Simulation summary

ZrNbMn2 (P4/mmm); r2SCAN; ε2^inter(0.5 eV) 45; ε2^inter(0.75 eV) 36; ε2^inter(1 eV) 26; ε2^inter(1.25 eV) 23; ε2^inter(1.5 eV) 23; ε2^inter(2 eV) 19